Computed values

Task: estimate the r2SCAN ΔSCF on r2SCAN+rVV10 geometries result for a C atom (in a molecule with no bond to the surface; bonded to N and 2 C; C-N 1.37 Å, C-C 1.40 to 1.41 Å) of intact adsorbed benzotriazole on hydroxylated α-Al2O3(0001), with 15.3 bridging OH per nm² (coverage 0.73 per nm²) (remark: not checked against measurements).
Answer: core-level C 1s binding-energy shift (relative to C bonded to N and 2 C in gaseous benzotriazole, 1.38, 1.40 and 1.41 Å from its heavy neighbours) -1.12 eV, initial-state part of the C 1s shift (relative to C bonded to N and 2 C in gaseous benzotriazole, 1.38, 1.40 and 1.41 Å from its heavy neighbours) -0.28 eV and final-state (screening) part of the C 1s shift (relative to C bonded to N and 2 C in gaseous benzotriazole, 1.38, 1.40 and 1.41 Å from its heavy neighbours) -0.84 eV

Task: estimate the r2SCAN+rVV10 result for EtSH adsorbed on bare Si(111), with adatoms and rest atoms (2×2) (coverage 0.65 per nm², reacted: split into C2H5S (on Si) and H (on Si), 1 S-H bond opened) (remark: this method missed its lab check; other products may be lower).
Answer: reactive chemisorption energy, gas-phase reference (negative = exothermic) -2.50 eV

Task: estimate the r2SCAN+rVV10 result for a wurtzite Al0.67Sc0.33N(0001) capacitor with short-circuited Ir(111) electrodes (8 cation planes thick, ordered alloy with zigzag chains of the rarer cation, fcc Ir strained to fit the film, abrupt single-domain model, polarized from bottom to top, with one N vacancy in the outermost layer at the bottom interface, one per 55 Å², neutral cell) (remark: not checked against measurements).
Answer: distance from the vacancy to the nearest Sc atom after relaxation 2.34 Å, distance from the vacancy to the nearest N atom after relaxation 2.82 Å, distance from the vacancy to the nearest Ir atom after relaxation 1.71 Å and distance from the vacancy to the nearest Al atom after relaxation 1.76 Å

Task: estimate the r2SCAN+rVV10 result for the reaction Sc* + 3 F* + 3 CF3COOH(g) → Sc vacancy + Sc(CF3COO)3(g) + 3 HF(g) at a top Sc atom (originally bonded to 5 F) on fivefold site of ScF3(100) (1.62 nm^2 surface supercell) (remark: this method missed its lab check on which materials etch; includes a rearrangement of the surface; the vacancy's form may be peculiar to r2SCAN+rVV10).
Answer: overall reaction energy per atom removed 5.02 eV

Q: What does HSE06 give for yttrium-site iron (Fe_Y) in cubic O3Y2 [No. 206] (substitutional 8a site bonded to 6 O, mean bond length at the site 2.28 Å, atoms exchanged with the pure elemental phases) (remark: a hybrid suits this metal reservoir poorly; not checked against measurements)?
A: The formation energy with the Fermi level at midgap is 5.92 eV, the stable charge state q at midgap EF is 0.00 e, the formation energy in the +2 charge state with the Fermi level at the valence band maximum is 4.40 eV, the formation energy in the +1 charge state with the Fermi level at the valence band maximum is 5.01 eV, the formation energy in the 0 charge state with the Fermi level at the valence band maximum is 5.92 eV and the formation energy in the -1 charge state with the Fermi level at the valence band maximum is 9.22 eV.

Q: What does r2SCAN give for an O atom (bonded to 4 Zn; 2.65 Å from the defect) at an O vacancy (charge +2; the missing O was bonded to 5 Zn; nearest metals Zn at 2.3 Å, Zn at 2.3 Å, Zn at 2.4 Å, Zn at 2.6 Å and Zn at 2.7 Å) in Ga-Zn-O in the amorphous phase (Ga:Zn at. ratio 1:5) (remark: such values missed their lab check; a learned potential made the glass; includes a lasting rearrangement of the glass)?
A: The electric quadrupole coupling constant C_Q of the O-17 nucleus is -3.08 MHz and the quadrupolar asymmetry is 0.56.

Q: What does PBEsol ΔSCF on r2SCAN+rVV10 geometries give for a surface O atom (bonded to 2 Zr, and to Zr of the adsorbate; 0.3 Å below the adsorbate-free surface's top heavy atom) beside the adsorbed product of the step O-H* + (O)2Zr(NMe2)2* → (O)3Zr(NMe2)* + HNMe2 (earlier: Zr(NMe2)4 binds at O-H and loses NMe2 as HNMe2, then the grafted group loses NMe2 as HNMe2 to another O-H) on hydroxylated monoclinic ZrO2(-111), with 4.5 bridging OH per nm² (coverage 0.75 per nm²) (remark: its lab check passed, but had no case like this; the product may have lower forms)?
A: The O 1s BE (vs. E_vac of the adsorbate-free surface, one-point calibration to experiment) is 534.58 eV and the O 1s core-level shift with respect to the substrate line is -0.24 eV.

Task: estimate the r2SCAN+rVV10 on r2SCAN geometries result for the recoil ejection of O from the surface of bare rutile TiO2(110) (kicked atom O, the highest in the slab, with 2 O-Ti bonds to the surface, launched at 50° to the outward surface normal, azimuth random among open directions, cell area 1.15 nm², 0 K) (remark: not checked against measurements).
Answer: energy required to fully detach neutral O without re-optimisation of any atomic positions 8.27 eV

Q: What does LAK on r2SCAN geometries give for Al-substituted Si3Ge (P-4m2, 0.521% of Si atoms replaced, dopant density 1.9×10²⁰ cm⁻³) (ordered (non-random) alloy, ordered array of neutral dopants, site adjacent to 2 Si and 2 Ge atoms, undoped-host r2SCAN cell, site point group C2v, SOC off) (remark: not checked against measurements; another form is close in energy, and other methods may prefer it)?
A: The VBM position above EF is 0.104 eV and the height of the conduction-band minimum (CBM) above the Fermi energy is 0.998 eV.

Q: What does PBEsol on HSE06 geometries give for lanthanum-site silicon paired with lanthanum-site zirconium (Si_La–Zr_La) in hexagonal La2O3 [No. 164] (charge +1, spin 1/2, about Cs symmetry, nucleus: La with 7 O at 2.37 to 2.65 Å, 3.6 Å from the atom with the most spin, mean of 2 alike) (remark: this charge is never the stable one)?
A: The atomic spin population (Voronoi partitioning) is 0.049 electrons.

Task: estimate the RPBE//r2SCAN+rVV10 result for the reaction SiH3(g) + H* → SiH4(g) (abstraction by a radical) at a surface Si atom on H-covered 3C-SiC(001)-2×1 (1.52 nm² cell) (remark: not checked against measurements).
Answer: precursor-state adsorption energy before reaction (negative = bound) 0.11 eV, reaction energy after desorption of the gaseous product, relative to the separated reactants -0.34 eV, pre-desorption reaction energy, from separated reactants to adsorbed products -0.29 eV and desorption energy of the gaseous product -0.05 eV

Q: What does r2SCAN+rVV10 give for the ligand transfer F* + HCOOH → HCOO* + HF, which hands HCOO to a top In atom (originally bonded to 6 F) on InF3 (01-12) (1.17 nm^2 surface supercell)?
A: The ZPVE correction to the activation barrier from the adsorbed state is -0.06 eV, the zero-point energy correction to the transition-state energy, relative to the separated reactants is -0.08 eV and the ZPE correction to the adsorption energy before reaction is -0.02 eV.